{"compound": "Mo4Zr", "space_group": "I4/m", "method": "DFT-r2SCAN", "states at the Fermi level [per eV per atom]": 0.53}
{"compound": "BiTeI", "space_group": "P3m1", "method": "r²SCAN+rVV10", "electron effective mass [m_e]": 0.37}
{"compound": "CdBa2Si2O7", "space_group": "P-421m", "method": "DFT-r2SCAN", "volume [Å³/atom]": 16.2}
{"compound": "GaK6As3", "space_group": "P21/m", "method": "DFT-r2SCAN", "r2SCAN gap without the coupling [eV]": 0.78}
{"compound": "MgIrAl2", "space_group": "Cmcm", "method": "DFT-r2SCAN", "field gradient Vzz (Mg) [×10²¹ V/m²]": -2.90, "field gradient's asymmetry (Mg)": 0.95, "quadrupole coupling size (Mg) [MHz]": 14.0, "highest NQR line (Mg) [MHz]": 3.72, "field gradient Vzz (Al) [×10²¹ V/m²]": 2.67, "field gradient's asymmetry (Al)": 0.32}
{"compound": "Cu2Pt8Pd", "space_group": "C2/m", "method": "DFT-r2SCAN", "mean interband ε2 from 800 to 2500 nm": 93}
{"compound": "Al2CoSe4", "space_group": "R-3m", "method": "r²SCAN+rVV10", "energy above hull [meV/atom]": 42, "cohesive energy [eV/atom]": 4.08, "density [g/cm³]": 4.45}
{"compound": "Rb3ScSb2", "space_group": "Ibam", "method": "r²SCAN+rVV10", "nearest neighbours (Sc–Sb) [Å]": 2.89, "nearest neighbours (Rb–Sb) [Å]": 3.63}
{"compound": "OsTh6Cl15", "space_group": "Im-3m", "method": "r²SCAN+rVV10", "site moments (Th) [μB]": 0.05, "site moments (Os) [μB]": -0.03}
{"compound": "Ga9Co2Ca", "space_group": "P6/mmm", "method": "DFT-r2SCAN", "nearest neighbours (Co–Ga) [Å]": 2.25, "nearest neighbours (Ca–Ga) [Å]": 3.38}
{"compound": "ULiIBr4", "space_group": "C2/m", "method": "r²SCAN+U", "volume [Å³/atom]": 41.8}
{"compound": "yttrium aluminium monoclinic (Al2Y4O9)", "method": "DFT-r2SCAN", "hole mass (at 4° from a) [m_e]": 4.9, "hole mass (at 4° from the normal to the ab plane) [m_e]": 13, "hole mass (along b) [m_e]": 22}
{"compound": "MgTeF6", "space_group": "R-3", "method": "DFT-r2SCAN", "volume [Å³/atom]": 14.3}
{"compound": "InMnTa6", "space_group": "Pm-3", "method": "DFT-r2SCAN", "permittivity at 633 nm (ε1)": -8.1, "permittivity at 633 nm (ε2)": 32}
{"compound": "Rb2AlU3O12", "space_group": "R-3m", "method": "DFT-r2SCAN", "nearest neighbours (Al–O) [Å]": 1.89, "nearest neighbours (U–O) [Å]": 1.94, "nearest neighbours (Rb–O) [Å]": 3.29}
{"compound": "Sc5MgAu6", "space_group": "Immm", "method": "DFT-r2SCAN", "mean Bader basin volume (Sc) [Å³]": 10.8, "mean Bader basin volume (Mg) [Å³]": 6.4, "mean Bader basin volume (Au) [Å³]": 28.2}